Simulation summary

cubic Sc$_{2}$Ni$_{6}$B (space group Fm$\bar{3}$m), (111) face, 4.3 Å film
functional: r2SCAN
vacuum work function: 4.27 eV

TiCoGa2, (001) film, about 9 Å thick (on the ordered crystal's own axes), with Al for the outermost Ga
functional: LDA
vacuum work function: 3.99 eV

tetragonal TaNb$_{2}$Al (space group P4/mmm), (110) face, 4.8 Å film
functional: optPBE-vdW
vacuum work function: 4.80 eV

elemental rhodium (Rh), thin (0001)-oriented layer, about 13 Å thick, with Ni for the outermost Rh
functional: PBEsol
vacuum work function: 4.93 eV

monoclinic LaVOSe$_{2}$ (space group C2/m), (010) face, 3.9 Å film
functional: r2SCAN
vacuum work function: 4.63 eV

tetragonal Y$_{2}$ZrP$_{3}$ (space group I4/mmm), (100) face, 9.7 Å film
functional: r2SCAN+SOC
vacuum work function: 3.61 eV

hexagonal MgLaCu$_{2}$ (space group P6$_{3}$/mmc), (10$\bar{1}$0) face, 7.9 Å film
functional: r2SCAN+SOC
vacuum work function: 3.02 eV

cubic ordered NbW$_{0.5}$Mo$_{0.5}$ (space group F$\bar{4}$3m), (110) face, 6.8 Å film
functional: r2SCAN
vacuum work function: 4.65 eV

rhombohedral CoNi$_{2}$Cu (space group R$\bar{3}$m), (11$\bar{2}$0) face, 3.7 Å film
functional: BEEF-vdW
vacuum work function: 4.58 eV

Sc5Ru4Rh (space group P4/mmm), (110) surface, 4.5 Å film
functional: optB88-vdW
vacuum work function: 3.83 eV

hexagonal Ba$_{2}$Mg$_{6}$Sn$_{3}$ (space group P$\bar{6}$2m), (10$\bar{1}$0) face, 22.7 Å film
functional: MVS
vacuum work function: 3.05 eV

tetragonal SrNi$_{4}$Ga$_{2}$ (space group I4/mcm), (101) face, 10.5 Å film
functional: HSE06
vacuum work function: 3.30 eV

ZrAuIn, thin (10$\bar{1}$0)-oriented layer, about 12 Å thick (on the ordered crystal's own axes)
functional: optB88-vdW
vacuum work function: 4.28 eV

rhombohedral ZrNb$_{3}$C$_{3}$ (space group R3m), (11$\bar{2}$0) face, 7.9 Å film
functional: rMS-RPBEl
vacuum work function: 3.14 eV

trigonal W$_{2}$RuIr$_{4}$Cu (space group P3m1), (11$\bar{2}$0) face, 4.1 Å film
functional: r2SCAN
vacuum work function: 4.73 eV

tetragonal In$_{2}$GeSTe$_{2}$ (space group I4mm), (110) face, 11.8 Å film
functional: PBEsol
vacuum work function: 4.23 eV

orthorhombic ScTi$_{3}$ (space group Cmcm), (001) face, 7.0 Å film
functional: LDA
vacuum work function: 3.45 eV

cubic TaWCr$_{2}$ (space group Fm$\bar{3}$m), (110) face, 4.3 Å film
functional: HSE03+SOC
vacuum work function: 4.62 eV

LaFe$_{2}$Si, thin (11$\bar{2}$0)-oriented layer, about 8 Å thick (on the ordered crystal's own axes)
functional: HSE12s
remark: doubtful
vacuum work function: 3.45 eV

monoclinic W$_{7}$Mo$_{5}$ (space group C2/m), (100) face, 6.7 Å film
functional: HSE06
vacuum work function: 4.87 eV

tetragonal Y$_{5}$Cu$_{4}$Ga (space group P4/mmm), (110) face, 7.3 Å film
functional: HSE12s
vacuum work function: 3.29 eV

Nb2Co7, (001) film, about 12 Å thick, with Ni for the outermost Co
functional: WC
vacuum work function: 4.62 eV

tetragonal Co$_{2}$Cu$_{2}$Al (space group I4/mmm), (001) face, 14.2 Å film
functional: r2SCAN
remark: doubtful
vacuum work function: 4.42 eV

hexagonal MnAl$_{6}$Si$_{2}$ (space group P$\bar{6}$2m), (10$\bar{1}$0) face, 11.8 Å film
functional: BEEF-vdW
vacuum work function: 3.95 eV